1. Ho4Cd (I4/mmm, tetragonal): r2SCAN width of the hyperbolic range of photon energy 0.00 eV, chroma C* 6, lightness L* 77, redness a* 6, yellowness b* 1, least plasma energy over polarisations 2.49 eV
2. YCuSi2 (Cmcm, orthorhombic): r2SCAN volume 16.8 Å³/atom
3. ilmenite-type magnesium metagermanate: HSE06 lattice thermal conductivity along a at 300 K by the Boltzmann equation in HSE06 17.62 W/(m K), lattice thermal conductivity along b at 300 K by the Boltzmann equation in HSE06 17.62 W/(m K), lattice thermal conductivity along c at 300 K by the Boltzmann equation in HSE06 13.70 W/(m K), free path beyond which half of the heat is carried at 300 K by the Boltzmann equation in HSE06 62.3 nm, mean lattice thermal conductivity with one isotope of each element at 300 K by the Boltzmann equation in HSE06 16.74 W/(m K), share of the heat-carrying phonons' scattering that is by four-phonon collisions at 300 K by the Boltzmann equation in HSE06 2.8 %
4. tetragonal barium tungsten oxide: r²SCANh calculated least direct gap 6.22 eV, density 6.36 g/cm³, energy above competing phases -92 meV/atom [experiment: density = 6.4 g/cm³ (tetragonal)]